Computed values

w-GaN:Gd with Gd at 16.7% of cation sites, no applied stress, one SQS realization with cell contents Ga40Gd8N48
functional: HSE
remark: not checked against measurements
c-axis longitudinal speed of sound under open-circuit conditions: 6.76 km/s

wurtzite-type AlN with magnesium substituted on 4.17% and titanium on 4.17% of the cation sites, no applied stress, one SQS realization with cell contents Al44Mg2Ti2N48
functional: LDA
c-axis longitudinal speed of sound under open-circuit conditions: 10.51 km/s

wurtzite AlN with Ca on 8.33% of the cation sites and Sn on 8.33% of the cation sites, stress-free, one quasi-random Al40Ca4Sn4N48 cell
functional: LDA
c-axis longitudinal speed of sound under open-circuit conditions: 9.44 km/s

hexagonal wurtzite AlN, (0001)-oriented film, +1% biaxial strain
functional: GGA-PBEsol
remark: not checked against measurements
c-axis longitudinal speed of sound under open-circuit conditions: 10.60 km/s

wurtzite GaN with Gd on 50% of the cation sites, stress-free, one quasi-random Ga24Gd24N48 cell
functional: LDA
remark: not checked against measurements
c-axis longitudinal speed of sound under open-circuit conditions: 5.26 km/s

w-GaN:In with In at 33.3% of cation sites, (0001) film, +3% biaxial strain, one Ga32In16N48 SQS
functional: LDA
remark: not checked against measurements
c-axis longitudinal speed of sound under open-circuit conditions: 6.78 km/s

wurtzite AlN with Be on 8.33% of the cation sites and Zr on 8.33% of the cation sites, stress-free, one quasi-random Al40Be4Zr4N48 cell
functional: r²SCAN
c-axis longitudinal speed of sound under open-circuit conditions: 9.78 km/s

w-AlN:Sc with Sc at 25% of cation sites, no applied stress, one SQS realization with cell contents Al36Sc12N48
functional: LDA
c-axis longitudinal speed of sound under open-circuit conditions: 9.11 km/s